When cubic Ca2SbBr (Fm-3m) is calculated with DFT-PBEsol, the volume per atom is 27.4 Å³ per atom. When rhombohedral HgSb2F12 (R-3) is calculated with r²SCAN+rVV10, the magnetization M is 0.00 Bohr magnetons per atom. When trigonal Li2PtCl6 (P-31m) is calculated with r²SCAN+rVV10, the magnetization M is 0.00 Bohr magnetons per atom. When tetragonal IrBe2B2 (I4/mmm) is calculated with DFT-PBE, the theoretical density is 9.08 g cm⁻³, the ΔE vs. competing phases is 420 meV per atom, the cohesive energy (E_coh) is 5.35 eV/atom and the DOS(E_F) is 0.27 per eV per atom. When tetragonal Pa2NiGa4Sb2 (I4/mmm) is calculated with DFT-r2SCAN, the heat of formation is -0.45 eV/atom. We ran DFT-PBE on orthorhombic Ca2Au3 (Cmcm) and found that its volume per atom is 24.6 Å³ per atom. We ran DFT-r2SCAN on barytocalcite Ba0.5Ca0.5CO3 and found that its heat of formation is -2.44 eV/atom. When orthorhombic BOF (Pmn21) is calculated with r²SCAN+D4, the theoretical density is 2.91 g cm⁻³ and the ΔE vs. competing phases is 34 meV per atom.